{"formula": "Cs2CdS2O6", "sg": "R-3m", "xc": "SevenNet-l3i5+D3(BJ) (machine-learned potential)", "single-crystal elastic constant C44 [GPa]": 15.40, "max. Γ phonon freq. (computed cell) [1/cm]": 891.0, "polycrystalline Poisson's ratio ν (Hill average)": 0.284, "longitudinal wave speed c_L in a polycrystal [km s⁻¹]": 3.462, "v_t (polycrystal) [km s⁻¹]": 1.901, "Θ_D (elastic) [K]": 240.6}
{"formula": "BaO4Te", "sg": "I41/a", "xc": "DFT-PBEsol", "single-crystal elastic constant C44 [GPa]": 24.05, "max. Γ phonon freq. (computed cell) [1/cm]": 764.1, "polycrystalline Poisson's ratio ν (Hill average)": 0.327, "longitudinal wave speed c_L in a polycrystal [km s⁻¹]": 4.166, "v_t (polycrystal) [km s⁻¹]": 2.114, "Θ_D (elastic) [K]": 276.3}
{"formula": "Na2TaNbO6", "sg": "R3", "xc": "MACE-MPA-0+D3(BJ) (machine-learned potential)", "single-crystal elastic constant C44 [GPa]": 55.55, "max. Γ phonon freq. (computed cell) [1/cm]": 923.9, "polycrystalline Poisson's ratio ν (Hill average)": 0.281, "longitudinal wave speed c_L in a polycrystal [km s⁻¹]": 6.094, "v_t (polycrystal) [km s⁻¹]": 3.365, "Θ_D (elastic) [K]": 486.2}
{"formula": "FeLiSSe", "sg": "P3m1", "xc": "DFT (LDA)", "single-crystal elastic constant C44 [GPa]": -11.02}
{"formula": "AlAuGa", "sg": "P4mm", "xc": "MACE-MPA-0 (machine-learned potential)", "single-crystal elastic constant C44 [GPa]": 18.59, "polycrystalline Poisson's ratio ν (Hill average)": 0.426, "longitudinal wave speed c_L in a polycrystal [km s⁻¹]": 3.099, "v_t (polycrystal) [km s⁻¹]": 1.114, "Θ_D (elastic) [K]": 141.9}